Simulation summary

formula	space group	system	theory	remark	result
bimolecular gas-phase insertion step SiHCl + SiH(CH3)3 → CH3Si(CH3)2SiH2Cl	-	-	PW6B95-D3(BJ)//ωB97X-D3(BJ)	-	reaction enthalpy at 298 K -187.6 kJ/mol
4H-carborundum	-	complex of chlorine substituting for carbon and a silicon monovacancy, 4H polytype, charge 0, spin 1/2, on the hexagonal site of C and the quasi-cubic site of Si, about C1 symmetry, nucleus: Cl with 3 Si at 2.26 to 2.28 Å, part of the defect, 3.02 Å from the atom with the most spin	DD-PBE0 on HSE06 geometries	the isotropic part lacks core polarization	isotropic ³⁵Cl hyperfine coupling a -5.38 MHz; axial ³⁵Cl hyperfine coupling b (A∥ = a + 2b) 0.66 MHz
neutral P atom interacting with a neutral Hg atom in vacuum	-	lowest state identified, negative values mean the mercury end is negative	scalar-relativistic r2SCAN	-	dipole moment (2 Å apart) 2.78 D; dipole moment (2.2 Å apart) 0.15 D; dipole moment (2.4 Å apart) 0.28 D; dipole moment (2.6 Å apart) 0.36 D
amorphous SiO2 surface bearing 4.1 OH per square nanometer	-	etch step (*O)SiCl3 + HF(g) → *OH + SiCl3F(g) (HF breaking the last Si-O back bond; once the site has reacted with 2 HCl), cleavage of the 1.61 Å bond of the Si initially coordinated by O at 1.61 Å and Cl at 2.01, 2.03 and 2.04 Å, cell area 1.45 nm²	transition-state theory on RPBE//r2SCAN+rVV10	r2SCAN+rVV10 missed its lab check on barriers; one patch of a glass that a learned potential made; one site of one small amorphous model; the surface is metastable, as it has a lower form	log10 of the rate of crossing the barrier in s⁻¹ (from the gas at 1 Torr, per free site, 25 °C) -19.4; log10 of the rate of crossing the barrier in s⁻¹ (from the gas at 1 Torr, per free site, 250 °C) -10.1; log10 of the rate of crossing the barrier in s⁻¹ (from the gas at 1 Torr, per free site, 600 °C) -5.1; log10 of the rate constant of crossing the barrier in s⁻¹ (from the adsorbed state, 25 °C) -13.7; log10 of the rate constant of crossing the barrier in s⁻¹ (from the adsorbed state, 250 °C) -2.6
neutral N atom interacting with a neutral Sr atom in vacuum	-	lowest state found, V(r)/(Z_1Z_2e²/4πε_0r)	scalar-relativistic r2SCAN	not checked against measurements	screening function (0.15 Å apart) 0.348; screening function (0.2 Å apart) 0.270; screening function (0.25 Å apart) 0.219; screening function (0.3 Å apart) 0.175; screening function (0.35 Å apart) 0.140; screening function (0.4 Å apart) 0.112
HfZrO4	Pc	Al on Hf's site next to a vacancy of O, polar orthorhombic phase, Hf and Zr in alternate (001) planes, charge 0, spin 1/2, on the O site with 2 Hf and 2 Zr at a mean 2.19 Å, about C1 symmetry, nucleus: Zr with 6 O at 2.04 to 2.28 Å, 3.45 Å from the atom with the most spin	HSE	-	net spin on the atom (in its Voronoi cell) 0.158 electrons; net s spin on the atom (in its PAW sphere) 0.009 electrons; net p spin on the atom (in its PAW sphere) 0.004 electrons; net d spin on the atom (in its PAW sphere) 0.067 electrons; net f spin on the atom (in its PAW sphere) 0.001 electrons
(01-12) face of α-AlF3 after addition of one AlF3 formula unit	-	reaction Al* + 3 F* + Sn(acac)2(g) → AlF2(acac)(g) + SnF(acac)(g) at the added Al atom (originally bonded to 5 F), simulation cell with a 1.92 nm² cross-section parallel to the surface	RPBE//r2SCAN+rVV10	r2SCAN+rVV10 missed its lab check on which materials etch	overall reaction energy per atom removed 0.36 eV
gas-phase fragmentation [MoHCl]⁺ (rearranged structure) → H⁺ + MoCl	-	-	ωB97M-V//ωB97X-D3(BJ)	not checked against measurements	dissociation energy at 0 K 7.87 eV
amorphous Ga-Zn mixed oxide with a molar Ga-to-Zn ratio of 1:5	-	Ga atom (neighbours O at 1.80, 1.81 and 1.87 Å; nearest metal Ga at 2.67 Å; 1.4 Å from the defect) at an O vacancy (charge +1; the missing O was bonded to 2 Ga and 1 Zn; nearest metals Ga at 1.4 Å, Ga at 1.7 Å, Zn at 2.6 Å, Zn at 3.1 Å and Zn at 3.2 Å)	r²SCAN	not checked against measurements; a learned potential made the glass; the structure isn't a minimum in HSE06; this method's Ga and In couplings were 30 to 70% too small in two measured radicals; the isotropic part lacks core polarization; this form is never the stable one in HSE06	isotropic ⁶⁹Ga hyperfine coupling 619 MHz; principal ⁶⁹Ga hyperfine value (smallest in size) 560 MHz; principal ⁶⁹Ga hyperfine value (middle in size) 564 MHz; principal ⁶⁹Ga hyperfine value (largest in size) 734 MHz
Si(100)-(2×1) slab with one NH2 at the same end of every dimer in a row and one H at the opposite end	-	C atom (bonded to 3 H and In; one of 3 alike) of intact adsorbed InMe3, 0.85 nm⁻² coverage	PBEsol ΔSCF on r2SCAN+rVV10 geometries	its lab check passed, but had no case like this	core-level C 1s binding energy (from the vacuum level of the adsorbate-free surface, calibrated to one measured line) 287.42 eV
an extra Ir atom in fluorosilicate glass (SiOF) with 7% F	-	charge 0, mean over cells	HSE06 on r2SCAN geometries	not checked against measurements; the glass is a bond-switching model	barrier to migrate 10 Å from its lowest site 2.13 eV
BaAu2	P6/mmm, hexagonal	-	RPBE + Boltzmann transport with electron-phonon scattering	the same calculation in r2SCAN missed its lab check on Hall coefficients for a constant mean free path	ordinary weak-field Hall coefficient at 295 K (negative if electron-like) (field along a) -8.86 ×10⁻¹⁰ m³/C; ordinary weak-field Hall coefficient at 295 K (negative if electron-like) (field along c) -8.72 ×10⁻¹⁰ m³/C; ordinary weak-field Hall coefficient at 295 K (negative if electron-like) (averaged over directions) -8.81 ×10⁻¹⁰ m³/C; phonon-limited Hall mobility at 295 K (from the means over directions) 40 cm²/(V s)
amorphous InGaZnO4	-	Ga atom (bonded to 4 O; 2.39 Å from the defect) at interstitial H (charge -1; as a hydroxyl; nearest metals Zn at 2.3 Å, Ga at 2.4 Å, Zn at 2.6 Å, Ga at 2.7 Å and Zn at 2.7 Å)	r²SCAN	not checked against measurements; a learned potential made the glass; the structure isn't a minimum in HSE06; it may ionize in a larger cell; metals trap two of the electrons, and in HSE06 such forms are almost never as stable as charge +1; includes a lasting rearrangement of the glass; without the cell's charged background, about 0.2 eV higher per unit of positive charge; with the core hole its sign may differ	initial-state Ga 1s binding-energy shift (relative to its element's mean in the defect-free film) -0.03 eV; initial-state Ga 1s binding-energy shift (relative to the same atom without the defect) 0.10 eV
gaseous Ni(NMe2)	-	name: (dimethylamido)nickel	ωB97M-V without VV10//ωB97X-D3(BJ)	not checked against measurements	mean static electronic polarizability 11.5 Å³
TiN(100) (clean surface)	-	reaction MoO2Cl2 → MoO2Cl2* (between the inhibitors) at a full inhibitor layer of butyltrihydroxysilane (bound by Si(nBu)(OH)3 → SiC4H11O3* + ½ H2; 5.6 per nm²), less one molecule per cell,, at a gas pressure of 10 Pa, in a 1.78 nm² simulation cell	transition-state theory on r2SCAN+rVV10	not checked against measurements; from a constrained structure, not a true saddle; the product can fall back, so it assumes a further step that takes 1 s; the top may be a constrained point on the way into the layer; with estimated vibrations	log10 of the net rate per site in s⁻¹, ignoring competing reactions (250 °C) 2.8; log10 of the net rate per site in s⁻¹, ignoring competing reactions (400 °C) -1.0; log10 of the net rate per site in s⁻¹, ignoring competing reactions (550 °C) -3.3
tetragonal (P42/nmc) ZrO2 with Er on 6.25% of the cation sites and compensating vacancies on 1.56% of the O sites	-	stress-free, one quasi-random Zr30Er2O63 cell	r2SCAN+rVV10	not checked against measurements	mean optical permittivity 5.04